At the r²SCAN level, K2Au2Se3S [Amm2] shows a density ρ of 5.663 g cm⁻³, a mean distance to the closest neighbouring atom of 2.682 angstrom, a cell length a of 3.647 angstrom, a b-axis lattice constant of 10.87 angstrom, a unit cell dimension c of 10.97 angstrom and an average distance from Se to its 2 nearest neighbors of 2.483 angstrom.

At the HSE06 level, tetragonal ordered Zn$_{0.25}$Cd$_{0.25}$Hg$_{0.5}$S [#82] shows a density ρ of 6.072 g cm⁻³, a mean distance to the closest neighbouring atom of 2.434 angstrom, a cell length a of 5.785 angstrom, a unit cell dimension c of 11.56 angstrom, an average distance from Cd to its 4 nearest neighbors of 2.541 angstrom and an average distance from Zn to its 4 nearest neighbors of 2.361 angstrom.

According to r²SCAN, monoclinic Sn$_2$LaKO$_6$ [#12] has a density ρ of 4.534 g cm⁻³, a mean distance to the closest neighbouring atom of 2.089 angstrom, a cell length a of 11.79 angstrom, a b-axis lattice constant of 5.661 angstrom, a unit cell dimension c of 6.045 angstrom and a β (conventional cell) of 111.8 deg.

According to GGA-PBEsol, orthorhombic Zn$_2$Fe$_2$OSe$_3$ [#21] has a density ρ of 5.697 g cm⁻³, a mean distance to the closest neighbouring atom of 2.221 angstrom, a cell length a of 5.145 angstrom, a b-axis lattice constant of 5.164 angstrom, a unit cell dimension c of 10.87 angstrom and a mean Se-site bond distance (CN = 4) of 2.367 angstrom.

At the GGA-PBEsol level, SrMgRh2N2 [P4/mmm] shows a density ρ of 6.073 g cm⁻³, a mean distance to the closest neighbouring atom of 2.084 angstrom, a cell length a of 5.030 angstrom, a unit cell dimension c of 3.736 angstrom and a mean Sr-site bond distance (CN = 4) of 2.515 angstrom.

At the GGA-PBEsol level, GdCo3Pt2 [P6/mmm] shows a density ρ of 13.11 g cm⁻³, a mean distance to the closest neighbouring atom of 2.587 angstrom and an average distance from Co to its 8 nearest neighbors of 2.532 angstrom.

According to HSE06, orthorhombic ordered Ba$_{0.25}$Ca$_{0.75}$O [#65] has a density ρ of 4.262 g cm⁻³, a mean distance to the closest neighbouring atom of 2.452 angstrom, a cell length a of 7.104 angstrom, a b-axis lattice constant of 10.01 angstrom, a unit cell dimension c of 3.523 angstrom and an average distance from Ca to its 6 nearest neighbors of 2.470 angstrom.

According to GGA-PBEsol, rhombohedral AlTiCeLaO$_6$ [#146] has a density ρ of 6.588 g cm⁻³, a mean distance to the closest neighbouring atom of 2.011 angstrom, a cell length a of 5.479 angstrom, an average distance from La to its 9 nearest neighbors of 2.620 angstrom and an average distance from Ce to its 9 nearest neighbors of 2.614 angstrom.

At the r2SCAN+D3(BJ) level, rhombohedral AlSe [#166] shows a density ρ of 3.528 g cm⁻³, a mean distance to the closest neighbouring atom of 2.445 angstrom, a cell length a of 3.751 angstrom, a unit cell dimension c of 24.55 angstrom and a shortest Al–X distance (X any atom) of 2.445 angstrom.

Experimentally, unstrained Pd (Fm-3m) has a density of 12.02 g/cm³ (wrought metal). At the r²SCAN level, cubic Pd [#225] (-1.6% (110) biaxial strain) shows a density ρ of 11.96 g cm⁻³, a mean distance to the closest neighbouring atom of 2.720 angstrom, a minimum first-shell distance around Pd of 2.720 angstrom, a longest Pd–X distance (X = first-shell neighbor) of 2.824 angstrom and a (110) out-of-plane strain of 2.174 %.

According to r²SCAN, tetragonal Al$_3$Co$_2$Mg [#123] has a density ρ of 4.514 g cm⁻³, a mean distance to the closest neighbouring atom of 2.507 angstrom, a cell length a of 2.786 angstrom, a unit cell dimension c of 10.57 angstrom and a mean Co-site bond distance (CN = 8) of 2.453 angstrom.

According to r²SCAN, hexagonal Cu$_3$Ni$_2$Sr [#191] has a density ρ of 7.380 g cm⁻³, a mean distance to the closest neighbouring atom of 2.543 angstrom, a cell length a of 5.105 angstrom, a unit cell dimension c of 3.945 angstrom and a mean Cu-site bond distance (CN = 8) of 2.507 angstrom.

At the r²SCAN level, rhombohedral K$_4$NaNBr$_2$ [#166] shows a density ρ of 2.373 g cm⁻³, a mean distance to the closest neighbouring atom of 2.952 angstrom, a cell length a of 4.914 angstrom, a unit cell dimension c of 35.46 angstrom and an average distance from the K site to its first coordination shell of 2.976 angstrom.

At the r²SCAN level, tetragonal ZnPb$_3$Se$_4$ [#123] shows a density ρ of 7.602 g cm⁻³, a mean distance to the closest neighbouring atom of 2.775 angstrom, a cell length a of 4.294 angstrom, a unit cell dimension c of 11.88 angstrom and a mean Zn-site bond distance (CN = 6) of 2.880 angstrom.

According to r²SCAN, tetragonal Al$_2$SiS [#122] has a density ρ of 2.188 g cm⁻³, a mean distance to the closest neighbouring atom of 2.409 angstrom, a cell length a of 5.545 angstrom, a unit cell dimension c of 11.27 angstrom and a mean S-site bond distance (CN = 4) of 2.424 angstrom.

Experimentally, AgCu (amorphous) has a density of 9.75 g/cm³ (metallic glass). At the r²SCAN level, trigonal AgCu [#164] shows a density ρ of 9.748 g cm⁻³, a mean distance to the closest neighbouring atom of 2.605 angstrom, a cell length a of 2.766 angstrom, a unit cell dimension c of 8.816 angstrom and a mean Cu-site bond distance (CN = 12) of 2.685 angstrom.

At the HSE06 level, BaSr2Zr3O9 [P4/mmm] shows a density ρ of 5.633 g cm⁻³, a mean distance to the closest neighbouring atom of 2.241 angstrom, a cell length a of 4.155 angstrom, a unit cell dimension c of 12.47 angstrom and a mean Zr-site bond distance (CN = 6) of 2.078 angstrom.

According to r²SCAN, cubic La$_4$As [#221] has a density ρ of 5.217 g cm⁻³, a mean distance to the closest neighbouring atom of 3.170 angstrom, a cell length a of 5.855 angstrom and an average distance from the La site to its first coordination shell of 3.736 angstrom.

At the r²SCAN level, KRb3BeP2 [R3m] shows a density ρ of 2.467 g cm⁻³, a mean distance to the closest neighbouring atom of 2.793 angstrom, a cell length a of 5.794 angstrom, a unit cell dimension c of 25.46 angstrom, an average distance from Rb to its 4 nearest neighbors of 3.487 angstrom and an average distance from K to its 4 nearest neighbors of 3.493 angstrom.

At the r²SCAN level, ScTiAg8 [P4/m] shows a density ρ of 9.196 g cm⁻³, a mean distance to the closest neighbouring atom of 2.865 angstrom, a cell length a of 6.556 angstrom, a unit cell dimension c of 4.016 angstrom and a mean Ti-site bond distance (CN = 12) of 2.872 angstrom.

As measured, BaSi2 (orthorhombic BaSi2 type, Pnma) has a density of 3.54 g/cm³. According to GGA-PBEsol, monoclinic BaSi$_2$ [#12] has a density ρ of 4.376 g cm⁻³, a mean distance to the closest neighbouring atom of 2.736 angstrom, a cell length a of 12.15 angstrom, a b-axis lattice constant of 4.176 angstrom, a unit cell dimension c of 7.171 angstrom and a β (conventional cell) of 126.2 deg.

At the r²SCAN level, rhombohedral ordered Mg$_{0.4}$Cd$_{0.6}$S [#160] shows a density ρ of 3.734 g cm⁻³, a mean distance to the closest neighbouring atom of 2.487 angstrom, a cell length a of 4.097 angstrom, a unit cell dimension c of 50.13 angstrom and a mean S-site bond distance (CN = 4) of 2.509 angstrom.

According to HSE06, monoclinic ordered BeHg$_2$Te$_{0.5}$Se$_{2.5}$ [#8] has a density ρ of 7.312 g cm⁻³, a mean distance to the closest neighbouring atom of 2.393 angstrom, a cell length a of 7.229 angstrom, a b-axis lattice constant of 12.36 angstrom, a unit cell dimension c of 6.827 angstrom and a β (conventional cell) of 90.61 deg.

According to r²SCAN, monoclinic MgCu$_2$SiS$_3$Te [#8] has a density ρ of 4.066 g cm⁻³, a mean distance to the closest neighbouring atom of 2.276 angstrom, a cell length a of 7.913 angstrom, a b-axis lattice constant of 7.870 angstrom, a unit cell dimension c of 6.512 angstrom and a β (conventional cell) of 125.7 deg.

At the r2SCAN+D3(BJ) level, monoclinic ordered PdTeI$_{1.5}$Br$_{0.5}$ [#6] shows a density ρ of 6.466 g cm⁻³, a mean distance to the closest neighbouring atom of 2.758 angstrom, a cell length a of 6.931 angstrom, a b-axis lattice constant of 3.989 angstrom, a unit cell dimension c of 9.272 angstrom and a β (conventional cell) of 111.5 deg.

According to r²SCAN, rhombohedral NbAg$_3$S$_3$Se [#160] has a density ρ of 4.358 g cm⁻³, a mean distance to the closest neighbouring atom of 2.424 angstrom, a cell length a of 8.709 angstrom, a unit cell dimension c of 10.30 angstrom and a mean Nb-site bond distance (CN = 4) of 2.373 angstrom.

In experiments on BaO2 (tetragonal, I4/mmm), the density is 5.43 g/cm³. According to HSE06, orthorhombic BaO$_2$ [#71] has a density ρ of 5.129 g cm⁻³, a mean distance to the closest neighbouring atom of 1.891 angstrom, a cell length a of 4.456 angstrom, a b-axis lattice constant of 4.703 angstrom, a unit cell dimension c of 5.233 angstrom and a mean Ba-site bond distance (CN = 8) of 2.735 angstrom.

According to r²SCAN, rhombohedral SnCaAg$_2$Cl$_6$ [#146] has a density ρ of 3.672 g cm⁻³, a mean distance to the closest neighbouring atom of 2.701 angstrom, a cell length a of 6.991 angstrom, a unit cell dimension c of 18.82 angstrom and a mean Sn-site bond distance (CN = 6) of 2.849 angstrom.

According to GGA-PBEsol, rhombohedral CaLi$_4$As$_2$ [#166] has a density ρ of 2.941 g cm⁻³, a mean distance to the closest neighbouring atom of 2.621 angstrom, a cell length a of 4.319 angstrom, a unit cell dimension c of 22.82 angstrom and a mean As-site bond distance (CN = 10) of 2.784 angstrom.

Experiment gives unstrained V2MgO4 (magnesiocoulsonite, Fd-3m) a density of 4.31 g/cm³. At the r²SCAN level, spinel V$_2$MgO$_4$ (+0.8% [001] uniaxial strain) (remark: not the ground state) shows a density ρ of 4.273 g cm⁻³, a mean distance to the closest neighbouring atom of 1.975 angstrom, a minimum first-shell distance around O of 1.958 angstrom, a longest O–X distance (X = first-shell neighbor) of 2.024 angstrom and a mean strain normal to the load axis of -0.360 %.

When GaSeI (phase not stated) is measured, the density is 4.23 g/cm³. At the r2SCAN+D3(BJ) level, monoclinic GaSeI [#11] shows a density ρ of 4.714 g cm⁻³, a mean distance to the closest neighbouring atom of 2.477 angstrom, a cell length a of 5.226 angstrom, a b-axis lattice constant of 3.946 angstrom, a unit cell dimension c of 9.418 angstrom and a β (conventional cell) of 91.04 deg.

According to GGA-PBEsol, monoclinic BaH$_4$O$_2$BrCl [#8] has a density ρ of 2.387 g cm⁻³, a mean distance to the closest neighbouring atom of 1.443 angstrom, a cell length a of 10.04 angstrom, a b-axis lattice constant of 9.442 angstrom, a unit cell dimension c of 4.806 angstrom and a β (conventional cell) of 118.2 deg.